Computed values

At the GGA-PBE level, S on the C site (site 1 of 2) in Hf$_5$C$_3$N$_2$ (C2/m, #12) (1-in-9 replacement) shows a density of states within about 0.4 eV of the Fermi level of 0.230 states/eV per atom.

According to HSE06@PBE, a (11-20)-oriented wurtzite zinc telluride surface (t$_{film}$ = 10.7 Å) has an ionization energy of 5.75 eV. When ZnTe (F-43m) is measured, the ionisation energy is 5.79 eV.

At the GGA-PBEsol level, the (100) surface of PtNiGeSi (Pmn21) (3.5 Å film) shows a work function of 4.86 eV.

According to r²SCAN+rVV10, a 2D sheet of TaHfTe$_4$ (P2/m, #10) (2 layers thick) has a density of states within about 0.2 eV of the Fermi level of 0.492 states/eV per atom.

According to AM05, a (1 1 0)-oriented rock-salt scandium nitride surface (t$_{film}$ = 11.1 Å) has a density of states within about 0.2 eV of the Fermi level of 0.071 states/eV per atom.

At the GGA-PBEsol level, a neutral Si vacancy in Zn2GeSiN4 (Pc) (32-atom cell, from the pure elements) shows a defect formation energy of 11.44 eV.

According to r²SCAN, Ru2CoCuAl8 (P4/mmm) (remark: doubtful: the cell and its end members may not have kept one structure) has an energy of mixing from RuCuAl4 and RuCoAl4 in the I422 structure of -26.34 meV/atom.

According to GGA-PBEsol, Nb on the Zr site in zirconium dioxide (P4$_2$/nmc, #137) (1-in-8 replacement) has a substitution energy of 3.34 eV.

At the GGA-PBEsol level, ordered Ga$_{0.75}$Al$_{0.25}$As$_{0.75}$Sb$_{0.25}$ (Cm, #8) shows a bulk modulus of 66 GPa.

According to PET-OMat-S (machine-learned potential), a neutral C interstitial in RhB (P63/mmc) (32-atom cell, B-rich) has a defect formation energy of 3.97 eV.

According to GGA-PBEsol, the (0001) surface of Fe2O3 (R-3c) (6.6 Å film) has a work function of 4.15 eV. As measured, it has a work function of 5.4 eV (α, single crystal, (0001) face, polished and annealed).

According to GGA-PBE, Mn on the Ru site (next to 1 Ge, 6 Ru and 6 Si) in ordered RuGe$_{0.25}$Si$_{0.75}$ (R3, #146) (dopant: Mn, 12.5%) (remark: doubtful: the moment doesn't fit the electron count, so bands are partly filled on this k-mesh) has a net spin moment of the cell of 3.415 μB and a largest spin moment on one atom of 2.822 μB.

At the GGA-PBEsol level, neutral As on the P site (site 3 of 3) in a sheet of AsP (36-site supercell) shows an ionization energy of 4.50 eV.

According to PBEsol+D3(BJ), a (10-10)-oriented 2H-aluminum nitride surface (t$_{film}$ = 8.1 Å) has an ionization energy of 5.71 eV. Measurements on AlN (P63mc) find an ionisation energy of 9.5 eV (air-exposed epitaxial film, unchanged after sputter and anneal, synchrotron ARUPS).

According to GGA-PBEsol, a (0 0 1)-oriented NbTa$_2$C$_3$ surface (Immm, #71) (t$_{film}$ = 4.8 Å) has a density of states within about 0.2 eV of the Fermi level of 0.693 states/eV per atom.

At the GGA-PBEsol level, a slab model of the (0001) surface of tantalum digermanide (~9 Å thick, outermost Ge replaced by Si) shows a work function of 4.42 eV.

At the GGA-PBEsol level, a neutral Al monovacancy (site 2 of 4) in ordered AlP$_{0.75}$As$_{0.25}$ (Cm, #8) (32-site supercell) (remark: doubtful: the moment doesn't fit the electron count, so bands are partly filled on this k-mesh) shows a net spin moment of the cell of 1.109 μB and a largest spin moment on one atom of 0.120 μB.

According to GGA-PBEsol, a neutral N vacancy (site 5 of 8) in GeSi5N8 (Pm) (28-atom cell) (remark: doubtful) has a net spin moment of the cell of 0.500 μB and a largest spin moment on one atom of 0.033 μB.

According to GGA-PBEsol, the (100) surface of Y2Sc3N5 (C2/m) (19.0 Å film) has a mean distance to the nearest neighbour of 2.200 Å, a distance between the film's outermost nuclei of 17.66 Å and a shortest distance between two atoms of 1.989 Å.

According to PET-MAD-S 1.6 (machine-learned potential), ordered In$_{0.5}$Al$_{0.5}$N (I-42d, #122) has an energy of formation of -0.85 eV/atom.

At the GGA-PBEsol level, a (0 1 0)-oriented FeCo surface (Cmmm, #65) (t$_{film}$ = 4.0 Å) shows a work function of 5.02 eV.

At the PET-OMAD-S (machine-learned potential) level, Al on the Sn site (site 2 of 3) in ordered Sn$_{1.5}$Ge$_{1.5}$N$_4$ (Pm, #6) (1-in-6 replacement) shows a substitution energy of -2.54 eV.

According to GGA-PBE, Al (Fm-3m) has a density of states within about 0.4 eV of the Fermi level of 0.412 states/eV per atom, a shear modulus (Hill average) of 26.62 GPa, a Young's modulus (Hill average) of 71.63 GPa, an elastic constant C11 of 105.4 GPa, an elastic constant C12 of 62.99 GPa and an elastic constant C44 of 31.00 GPa. In experiments on Al (Fm-3m), the shear modulus is 26.5 GPa (fcc, polycrystal), the Young's modulus is 70 GPa (fcc), the C11 is 108.2 GPa (fcc), the C12 is 62 GPa (fcc) and the C44 is 28 GPa (fcc, single crystal, 298 K).

According to GGA-PBE, a (0001)-oriented β-tin nitride surface (t$_{film}$ = 8.6 Å) has an electron affinity of 5.76 eV.

According to GGA-PBEsol, a (111) film of Mg3Sc (about 8 Å thick) has a lattice constant a of 6.336 Å, a mean distance to the nearest neighbour of 3.134 Å and a height between the outermost atoms of 5.146 Å.

At the GGA-PBE level, the (110) surface of β-brass (CuZn) (Pm-3m) (10.3 Å film) (remark: doubtful: it includes the strain energy of another functional's geometry) shows a surface energy of 1.07 J/m2.

According to GGA-PBEsol, a (0001)-oriented ordered Hf$_{0.25}$Zr$_{0.75}$ surface (P6$_3$/mmc, #194) (t$_{film}$ = 5.1 Å) has a surface energy of 1.72 J/m2.

At the DFT-LDA level, AgAu2In (F222) (remark: doubtful: it includes the strain energy of another functional's geometry) shows an energy of mixing from Au3In and Ag3In in the I4/mmm structure of -35.59 meV/atom.

At the GGA-PBEsol level, the (110) surface of Cs2RbI3 (I4/mmm) (15.1 Å film) shows a mean distance to the nearest neighbour of 3.691 Å, a distance between the film's outermost nuclei of 11.41 Å and a shortest distance between two atoms of 3.607 Å.

At the r²SCAN+rVV10 level, Sb on the Bi site (site 3 of 4) in Bi$_2$Te (P-3m1, #164) (1-in-24 replacement) (remark: doubtful) shows a density of states within about 0.4 eV of the Fermi level of 0.496 states/eV per atom.

At the rSCAN level, the (10-10) surface of LiC6 (P6/mmm) (7.5 Å film) shows a work function of 5.75 eV.

At the r²SCAN+rVV10 level, WTaC$_2$ (Pmm2, #25) shows a density of states within about 0.4 eV of the Fermi level of 0.538 states/eV per atom.